## NbRb₂CsSe₃Te in #8
DFT-r2SCAN results
heat of formation: -1.26 eV/atom